crystal & system & method & remark & adsorption energy for molecular (undissociated) adsorption, negative if favorable [eV] \\
\hline
bare (110) face of tungsten & MoCl5 adsorbed on a full inhibitor layer of 1-hexene (bound by BuCHCH2 → C6H11* + ½ H2; 3.4 per nm²), less one molecule per cell,, 1.48 nm² cell & r²SCAN+rVV10 & not checked against measurements & -2.72 \\
amorphous SiO$_{2}$ surface with an OH density of 4.1 nm⁻² & hexafluoroacetylacetone (enol) adsorbed, 1.45 nm² cell & optB88-vdW//r²SCAN+rVV10 & not checked against measurements; one patch of a glass that a learned potential made; the slab has a lower form & -1.08 \\
amorphous Al$_{2}$O$_{3}$ surface with an OH density of 7.2 nm⁻² & tricarbonyl(trimethylenemethane)ruthenium adsorbed on a full inhibitor layer of bis(dimethylamino)dimethylsilane (bound by SiMe2(NMe2)2 + H* → SiC4H12N* + C2H7N; 1.8 per nm²), less one molecule per cell,, 1.11 nm² cell & ωB97M-V//r²SCAN+rVV10 & not checked against measurements; one patch of a glass that a learned potential made; the slab has a lower form & -0.87 \\
amorphous Si$_{3}$N$_{4}$ with 4.3×10¹⁴ cm⁻² NH$_{2}$ and 4.3×10¹⁴ cm⁻² NH & (cyclopentadienyl)tris(dimethylamido)hafnium adsorbed on a full inhibitor layer of butylamine (bound by BuNH2 → C4H11N*; 1.7 per nm²), 1.16 nm² cell & ωB97M-V//r²SCAN+rVV10 & not checked against measurements; one patch of a glass that a learned potential made; the slab has a lower form & -1.25 \\
bare TiN(100) surface & (benzene)(1,3-cyclohexadiene)ruthenium adsorbed, 1.16 nm² cell & optB88-vdW//r²SCAN+rVV10 & not checked against measurements; the adsorbed molecule has a nearly broken bond & -1.15 \\
bare (0001) face of ruthenium & RuO4 adsorbed on a full inhibitor layer of iodoethane (bound by EtI → C2H4* + I* + ½ H2; 2.5 per nm²), less one molecule per cell,, 1.57 nm² cell & optB88-vdW//r²SCAN+rVV10 & not checked against measurements & -4.21 \\
amorphous HfO2 with 6.7 OH per nm² & bis(ethylcyclopentadienyl)ruthenium adsorbed on a full inhibitor layer of acetic acid (bound by AcOH + OH* → C2H3O2* + H2O; 6.7 per nm²), less one molecule per cell,, 1.19 nm² cell & r²SCAN+rVV10 & not checked against measurements; one patch of a glass that a learned potential made & -0.68 \\
bare (111) face of copper & HfCl4 adsorbed on a full inhibitor layer of butanethiol (bound by BuSH → C4H9S* + ½ H2; 6.1 per nm²), 1.48 nm² cell & optB88-vdW//r²SCAN+rVV10 & not checked against measurements & -0.44 \\
bare Mo(110) & Mo(CO)6 adsorbed on a full inhibitor layer of methanethiol (bound by MeSH → CH3S* + ½ H2; 7.8 per nm²), 1.54 nm² cell & rev-vdW-DF2//r²SCAN+rVV10 & not checked against measurements & -0.38 \\
bare (0001) face of cobalt & bis(ethylcyclopentadienyl)ruthenium adsorbed, 0.84 nm² cell & optB88-vdW//r²SCAN+rVV10 & not checked against measurements; a lower, reacted state exists; crowded by its periodic images & -1.13 \\